First-principles data

Crystal; Symmetry; Functional; Result
K₃AcU₂O₉; P-3m1; r²SCAN; "U 6d PDOS per atom integrated over occupied states 1.7; barycentre of the filled part of the U 6d band referenced to the valence band edge E_v -3.06 eV; U 5f PDOS per atom integrated over occupied states 2.5; barycentre of the filled part of the U 5f band referenced to the valence band edge E_v -1.89 eV; O 2p PDOS per atom integrated over occupied states 4.6; barycentre of the filled part of the O 2p band referenced to the valence band edge E_v -1.91 eV"
C₁₁H₁₂ClO₄P; P-1; r²SCAN+rVV10; energy separation between the two highest valence bands 0.19 eV
TlNdP2S7; P21/c; r²SCAN+rVV10; "distance between the nearest phosphorus and sulfur atoms 2.00 Å; distance between the nearest neodymium and sulfur atoms 2.88 Å; distance between the nearest thallium and sulfur atoms 3.21 Å"
CsRb₂AlSb₂; Ibam; r²SCAN+rVV10; E_form -0.6 eV/atom
Tl₄MnPu₃O₁₂; Im-3m; r²SCAN; average electron effective mass 3.40 mₑ
RbTl₄F₁₂; Im-3m; r²SCAN; DOS at the Fermi level 0.066 per eV per atom
MgMnO2; P21/m; HSE06; largest unsigned sphere-projected magnetic moment among manganese sites 4.23 Bohr magnetons
CaMg₁₁Pd; C2/m; r²SCAN; "Pd 4d PDOS per atom integrated over occupied states 9.7; mean energy of the filled palladium 4d states measured from the Fermi level -3.12 eV"